Simulation summary

OsZr$_3$B$_4$ [#47], element: B | r2SCAN, with a core hole | average B 1s binding energy (core-hole method) 187.44 eV | range of B 1s core-level binding energies across sites 0.14 eV